{"compound": "FMnSbSr", "space_group": "P4/nmm", "system": "(100) facet, outermost layer FMnSbSr, subsurface FMnSbSr", "method": "r2SCAN", "position of filled surface states above the valence band edge [eV]": 0.39, "scalar surface stress ½ Tr f (positive if tensile) [N/m]": -0.3}
{"compound": "alpha-PbO2-type tin dioxide", "space_group": "Pbcn", "system": "(023) facet, outermost layer Sn0.25O0.5 (out of SnO2), subsurface Sn0.75O1.5 (out of SnO2) and SnO2", "method": "r2SCAN", "position of filled surface states above the valence band edge [eV]": 0.92, "onset of empty surface states below the bulk CB edge [eV]": 0.12, "scalar surface stress ½ Tr f (positive if tensile) [N/m]": 0.6}
{"compound": "P4Sr3", "space_group": "Fdd2", "system": "(010) facet, outermost layer SrP, subsurface SrP2", "method": "r²SCAN+rVV10", "position of filled surface states above the valence band edge [eV]": 0.12, "scalar surface stress ½ Tr f (positive if tensile) [N/m]": 0.9}
{"compound": "SrAs2O6", "space_group": "P-31m", "system": "(11-20) surface, ending in 2 O over O", "method": "r2SCAN", "position of filled surface states above the valence band edge [eV]": 0.48, "onset of empty surface states below the bulk CB edge [eV]": 0.19, "scalar surface stress ½ Tr f (positive if tensile) [N/m]": 1.4}
{"compound": "tetragonal lanthanum oxyfluoride", "system": "(101) facet, outermost layer OF, subsurface La", "method": "r2SCAN", "position of filled surface states above the valence band edge [eV]": 0.18, "scalar surface stress ½ Tr f (positive if tensile) [N/m]": 1.7}
{"compound": "Br10O4Pb9", "space_group": "P4/n", "system": "(001) facet, outermost layer Br (out of 5 Br), subsurface a half-occupied layer of Br, 4 Br (out of 5 Br) and 4 Pb", "method": "r²SCAN+rVV10", "position of filled surface states above the valence band edge [eV]": 0.11, "scalar surface stress ½ Tr f (positive if tensile) [N/m]": 0.2}
{"compound": "sodium trithiophosphate (Na3POS3)", "space_group": "Cmc21", "system": "(110) facet, outermost layer NaS, subsurface NaS and PO", "method": "r2SCAN", "position of filled surface states above the valence band edge [eV]": 0.36, "scalar surface stress ½ Tr f (positive if tensile) [N/m]": 0.2}
{"compound": "P2S6Sr2", "space_group": "P21/c", "system": "(010) facet, outermost layer S, subsurface S", "method": "r2SCAN", "position of filled surface states above the valence band edge [eV]": 0.25, "scalar surface stress ½ Tr f (positive if tensile) [N/m]": 0.0}
{"compound": "Mg2O7Ta2", "space_group": "P-1", "system": "(001) facet, outermost layer a half-occupied layer of O, subsurface O and Mg", "method": "r2SCAN", "position of filled surface states above the valence band edge [eV]": 0.49, "scalar surface stress ½ Tr f (positive if tensile) [N/m]": 1.1}
{"compound": "spinel ZnIn2O4", "space_group": "Fd-3m", "system": "(100) surface, ending in half a plane of Zn over In2O4", "method": "r2SCAN", "position of filled surface states above the valence band edge [eV]": 0.28, "scalar surface stress ½ Tr f (positive if tensile) [N/m]": -0.2}
{"compound": "As2Ba2S5", "space_group": "Pca21", "system": "(100) facet, outermost layer S (out of AsS), subsurface As (out of AsS) and S", "method": "r²SCAN+rVV10", "position of filled surface states above the valence band edge [eV]": 0.33, "scalar surface stress ½ Tr f (positive if tensile) [N/m]": -0.1}
{"compound": "Ca2CrHfO6", "space_group": "P21/c", "system": "(10-1) facet, outermost layer O, subsurface O and O", "method": "r²SCAN+U", "position of filled surface states above the valence band edge [eV]": 0.20, "scalar surface stress ½ Tr f (positive if tensile) [N/m]": 2.1}
{"compound": "Ca2GaTe5Y", "space_group": "Cmc21", "system": "(010) facet, outermost layer Te, subsurface Te", "method": "r²SCAN+rVV10", "position of filled surface states above the valence band edge [eV]": 0.71, "scalar surface stress ½ Tr f (positive if tensile) [N/m]": -0.3}
{"compound": "sodium azide (NaN3)", "space_group": "R-3m", "system": "(10-14) facet, outermost layer N, subsurface NaN", "method": "r2SCAN", "position of filled surface states above the valence band edge [eV]": 0.38, "scalar surface stress ½ Tr f (positive if tensile) [N/m]": -0.6}
{"compound": "neptunium tetrachloride (NpCl4)", "space_group": "I41/amd", "system": "(100) facet, outermost layer Cl, subsurface NpCl2", "method": "r²SCAN+rVV10", "position of filled surface states above the valence band edge [eV]": 0.10, "scalar surface stress ½ Tr f (positive if tensile) [N/m]": -0.2}
{"compound": "CaYCuTe3", "space_group": "P21/m", "system": "(100) surface, ending in CuTe over Ca", "method": "r²SCAN+rVV10", "position of filled surface states above the valence band edge [eV]": 0.42, "scalar surface stress ½ Tr f (positive if tensile) [N/m]": -0.2}
{"compound": "InO6V2", "space_group": "P-1", "system": "(110) facet, outermost layer 2 O, subsurface 2 O and V2O", "method": "r²SCAN+U", "position of filled surface states above the valence band edge [eV]": 0.17, "scalar surface stress ½ Tr f (positive if tensile) [N/m]": 2.7}
{"compound": "aragonite-type barium carbonate", "system": "(100) facet, outermost layer CO3, subsurface 2 Ba", "method": "r2SCAN", "position of filled surface states above the valence band edge [eV]": 0.44, "scalar surface stress ½ Tr f (positive if tensile) [N/m]": 0.1}
{"compound": "N4P2Zn", "space_group": "R-3", "system": "(11-20) facet, outermost layer ZnP2, subsurface 6 N", "method": "r2SCAN", "position of filled surface states above the valence band edge [eV]": 0.92, "onset of empty surface states below the bulk CB edge [eV]": 1.82, "scalar surface stress ½ Tr f (positive if tensile) [N/m]": 0.3}
{"compound": "Ba2RuO2Se2", "space_group": "C2/m", "system": "(111) surface, ending in O over Se", "method": "r2SCAN", "position of filled surface states above the valence band edge [eV]": 0.15, "scalar surface stress ½ Tr f (positive if tensile) [N/m]": 0.6}
{"compound": "O6Si2Zr", "space_group": "C2/c", "system": "(110) facet, outermost layer O, subsurface ZrO", "method": "r2SCAN", "position of filled surface states above the valence band edge [eV]": 0.33, "scalar surface stress ½ Tr f (positive if tensile) [N/m]": 2.2}
{"compound": "MgNb2O4", "space_group": "Pbcm", "system": "(110) surface, ending in 2 Nb over 3 O", "method": "r2SCAN", "position of filled surface states above the valence band edge [eV]": 0.21, "onset of empty surface states below the bulk CB edge [eV]": 1.07, "scalar surface stress ½ Tr f (positive if tensile) [N/m]": 2.6}
{"compound": "BaMnO7P2", "space_group": "P21/c", "system": "(010) facet, outermost layer P, subsurface O", "method": "r²SCAN+U", "position of filled surface states above the valence band edge [eV]": 0.96, "scalar surface stress ½ Tr f (positive if tensile) [N/m]": -0.5}
{"compound": "O21S6Sb2", "space_group": "P-1", "system": "(012) facet, outermost layer O (out of SbSO), subsurface SO (out of SO4), 2 O, Sb (out of SbO), a half-occupied layer of O, O (out of SbO), SO, S, 3 O (out of SO4), O, 3 O, O, S2O6, SbS (out of SbSO) and SbSO", "method": "r²SCAN+rVV10", "position of filled surface states above the valence band edge [eV]": 0.51, "onset of empty surface states below the bulk CB edge [eV]": 0.46, "scalar surface stress ½ Tr f (positive if tensile) [N/m]": 0.0}